Calculated properties

## Sc$_{5}$Cu$_{4}$Al in P4/mmm, +4.5% [100] uniaxial strain, lateral dimensions fixed
PET-OMat-S (machine-learned potential) results
E$_{strain}$: 11.82 meV atom⁻¹
applied uniaxial stress (σ > 0 for tension): 4.608 GPa

## InTe$_{2}$ in Pa$\bar{3}$
HSE06+D3(BJ) results
enthalpy of formation: -0.12 eV atom⁻¹

## CrCo$_{2}$PtN in P4/mmm
BEEF-vdW results
DOS within ~0.2 eV of E$_{F}$: 1.087 states/eV per atom
spin polarisation in the vicinity of the Fermi level: 5.80 %
highest spin magnetic moment among all atomic sites: 2.094 μ_B

## TlInCuCl2Br2 in I4mm
WC results
average volume per atom: 25.6 Å^3/atom